Calculated properties

[r2SCAN molecular dynamics] α-cristobalite SiO2(101) with 4.9 single silanols per nm², one impact of a neutral 25 eV Ar atom, incident along the normal, on a line that passes 0.60 Å from H 0.1 Å above the top and 1.31 Å from O 0.3 Å below the top, slab at 0 K, depths below the host's highest atom, negative above it (remark: one trajectory, not a mean): distance from the projectile to its nearest atom (at 33.9 fs) = 2.23 Å, distance from the projectile to its nearest atom (at 42.4 fs) = 1.98 Å, distance from the projectile to its nearest atom (at 63.4 fs) = 2.17 Å, distance from the projectile to its nearest atom (at 94.3 fs) = 2.43 Å, distance from the projectile to its nearest atom (at 137.4 fs) = 2.27 Å, distance from the projectile to its nearest atom (at 218 fs) = 2.62 Å
[DD-r2SCAN] HfO2 (#29), substitutional Sr impurity at the Hf site (SrHf), net spin 1 μB at charge +1 and 0 μB at charge 0 (remark: the same atoms are lower as another defect): transition level above valence band (+1/0) = 1.13 eV, transition level below conduction band (+1/0) = 5.75 eV